DFT results

HSE06 + SOC predicts that electrons in AgBiO2 (P21/m) has a thermoelectric power (TEP) at 900 K with doping of 1e+18 per cubic centimetre of -553 μV/K, a thermoelectric power (TEP) at 900 K with doping of 1e+19 per cubic centimetre of -356 μV/K, a thermoelectric power (TEP) at 900 K with doping of 1e+20 per cubic centimetre of -175 μV/K and a thermoelectric power (TEP) at 900 K with doping of 1e+21 per cubic centimetre of -85 μV/K.
r2SCAN + SOC gives electrons in Ba2InTaO6 (Fm-3m) a thermoelectric power (TEP) at 900 K with doping of 1e+18 per cubic centimetre of -874 μV/K, a thermoelectric power (TEP) at 900 K with doping of 1e+19 per cubic centimetre of -675 μV/K, a thermoelectric power (TEP) at 900 K with doping of 1e+20 per cubic centimetre of -477 μV/K and a thermoelectric power (TEP) at 900 K with doping of 1e+21 per cubic centimetre of -278 μV/K.
HSE06 + SOC predicts that electron carriers in tetragonal Sr3Sc2O6 (I4/mmm) has a thermoelectric power (TEP) at 900 K with doping of 1e+18 per cubic centimetre of -655 μV/K, a thermoelectric power (TEP) at 900 K with doping of 1e+19 per cubic centimetre of -457 μV/K, a thermoelectric power (TEP) at 900 K with doping of 1e+20 per cubic centimetre of -259 μV/K and a thermoelectric power (TEP) at 900 K with doping of 1e+21 per cubic centimetre of -75 μV/K.
HSE06 + SOC predicts that holes in the valence band of cubic Sr2Ta2O7 (Fd-3m) has a thermoelectric power (TEP) at 900 K with doping of 1e+18 per cubic centimetre of 797 μV/K, a thermoelectric power (TEP) at 900 K with doping of 1e+19 per cubic centimetre of 599 μV/K, a thermoelectric power (TEP) at 900 K with doping of 1e+20 per cubic centimetre of 400 μV/K and a thermoelectric power (TEP) at 900 K with doping of 1e+21 per cubic centimetre of 205 μV/K.
HSE06 + SOC predicts that holes in the valence band of rhombohedral Ag2ZrTeO6 (R-3) has a thermoelectric power (TEP) at 900 K with doping of 1e+18 per cubic centimetre of 878 μV/K, a thermoelectric power (TEP) at 900 K with doping of 1e+19 per cubic centimetre of 680 μV/K, a thermoelectric power (TEP) at 900 K with doping of 1e+20 per cubic centimetre of 482 μV/K and a thermoelectric power (TEP) at 900 K with doping of 1e+21 per cubic centimetre of 285 μV/K.
HSE06 + SOC gives holes in the valence band of orthorhombic AgZrF5 (Immm) a thermoelectric power (TEP) at 900 K with doping of 1e+18 per cubic centimetre of 822 μV/K, a thermoelectric power (TEP) at 900 K with doping of 1e+19 per cubic centimetre of 624 μV/K, a thermoelectric power (TEP) at 900 K with doping of 1e+20 per cubic centimetre of 425 μV/K and a thermoelectric power (TEP) at 900 K with doping of 1e+21 per cubic centimetre of 224 μV/K.
r2SCAN + SOC gives electron carriers in β-PrZnPO (R-3m) a thermoelectric power (TEP) at 900 K with doping of 1e+18 per cubic centimetre of -729 μV/K, a thermoelectric power (TEP) at 900 K with doping of 1e+19 per cubic centimetre of -531 μV/K, a thermoelectric power (TEP) at 900 K with doping of 1e+20 per cubic centimetre of -334 μV/K and a thermoelectric power (TEP) at 900 K with doping of 1e+21 per cubic centimetre of -141 μV/K.
r2SCAN + SOC gives electron carriers in orthorhombic BaTiO3 a thermoelectric power (TEP) at 900 K with doping of 1e+18 per cubic centimetre of -770 μV/K, a thermoelectric power (TEP) at 900 K with doping of 1e+19 per cubic centimetre of -573 μV/K, a thermoelectric power (TEP) at 900 K with doping of 1e+20 per cubic centimetre of -379 μV/K and a thermoelectric power (TEP) at 900 K with doping of 1e+21 per cubic centimetre of -207 μV/K.
HSE06 + SOC gives holes in K2BaMo2O8 (R-3m) (remark: The holes are so heavy that they may hop rather than move in bands, which the calculation assumes) a thermoelectric power (TEP) at 900 K with doping of 1e+18 per cubic centimetre of 864 μV/K, a thermoelectric power (TEP) at 900 K with doping of 1e+19 per cubic centimetre of 665 μV/K, a thermoelectric power (TEP) at 900 K with doping of 1e+20 per cubic centimetre of 467 μV/K and a thermoelectric power (TEP) at 900 K with doping of 1e+21 per cubic centimetre of 272 μV/K.
HSE06 + SOC predicts that holes in the valence band of orthorhombic Ag5VS4F2 (Amm2) has a thermoelectric power (TEP) at 900 K with doping of 1e+18 per cubic centimetre of 609 μV/K, a thermoelectric power (TEP) at 900 K with doping of 1e+19 per cubic centimetre of 545 μV/K, a thermoelectric power (TEP) at 900 K with doping of 1e+20 per cubic centimetre of 350 μV/K and a thermoelectric power (TEP) at 900 K with doping of 1e+21 per cubic centimetre of 163 μV/K.
r2SCAN + SOC predicts that holes in the valence band of tetragonal Sr2CaPN (P4/mmm) (remark: The undoped crystal's own electrons and holes change the coefficient by 10 μV/K or more up to 10¹⁹ per cm³ at 900 K, and the second set's often at heavier doping and lower temperature too. Those values hang on the gap, and on giving electrons and holes the same relaxation time. r2SCAN usually makes a gap too narrow. HSE06 gives these bands a gap of 1.06 eV) has a thermoelectric power (TEP) at 900 K with doping of 1e+18 per cubic centimetre of 235 μV/K, a thermoelectric power (TEP) at 900 K with doping of 1e+19 per cubic centimetre of 419 μV/K, a thermoelectric power (TEP) at 900 K with doping of 1e+20 per cubic centimetre of 243 μV/K and a thermoelectric power (TEP) at 900 K with doping of 1e+21 per cubic centimetre of 112 μV/K.
HSE06 + SOC gives holes in CaSn(PO4)2 (C2/m) a thermoelectric power (TEP) at 900 K with doping of 1e+18 per cubic centimetre of 776 μV/K, a thermoelectric power (TEP) at 900 K with doping of 1e+19 per cubic centimetre of 577 μV/K, a thermoelectric power (TEP) at 900 K with doping of 1e+20 per cubic centimetre of 379 μV/K and a thermoelectric power (TEP) at 900 K with doping of 1e+21 per cubic centimetre of 180 μV/K.
r2SCAN + SOC gives holes in the valence band of orthorhombic Cs2LiPO4 (Cmc2_1) (remark: The holes are so heavy that they may hop rather than move in bands, which the calculation assumes) a thermoelectric power (TEP) at 900 K with doping of 1e+18 per cubic centimetre of 860 μV/K, a thermoelectric power (TEP) at 900 K with doping of 1e+19 per cubic centimetre of 661 μV/K, a thermoelectric power (TEP) at 900 K with doping of 1e+20 per cubic centimetre of 463 μV/K and a thermoelectric power (TEP) at 900 K with doping of 1e+21 per cubic centimetre of 266 μV/K.
HSE06 + SOC predicts that holes in Ca3TeS2 (P-3m1) has a thermoelectric power (TEP) at 900 K with doping of 1e+18 per cubic centimetre of 574 μV/K, a thermoelectric power (TEP) at 900 K with doping of 1e+19 per cubic centimetre of 376 μV/K, a thermoelectric power (TEP) at 900 K with doping of 1e+20 per cubic centimetre of 184 μV/K and a thermoelectric power (TEP) at 900 K with doping of 1e+21 per cubic centimetre of 65 μV/K.
r2SCAN + SOC predicts that holes in the valence band of hexagonal Cs2Ni3S4 (P6_3/mmc) (remark: The undoped crystal's own electrons and holes change the coefficient by 10 μV/K or more up to 10¹⁹ per cm³ at 900 K, and the second set's often at heavier doping and lower temperature too. Those values, of which some even have their sign reversed, hang on the gap, and on giving electrons and holes the same relaxation time. r2SCAN usually makes a gap too narrow. HSE06 gives these bands a gap of 2.37 eV) has a thermoelectric power (TEP) at 900 K with doping of 1e+18 per cubic centimetre of -380 μV/K, a thermoelectric power (TEP) at 900 K with doping of 1e+19 per cubic centimetre of 434 μV/K, a thermoelectric power (TEP) at 900 K with doping of 1e+20 per cubic centimetre of 394 μV/K and a thermoelectric power (TEP) at 900 K with doping of 1e+21 per cubic centimetre of 198 μV/K.
HSE06 + SOC gives electron carriers in orthorhombic BaAl4O7 (Pnma) a thermoelectric power (TEP) at 900 K with doping of 1e+18 per cubic centimetre of -524 μV/K, a thermoelectric power (TEP) at 900 K with doping of 1e+19 per cubic centimetre of -328 μV/K and a thermoelectric power (TEP) at 900 K with doping of 1e+20 per cubic centimetre of -149 μV/K.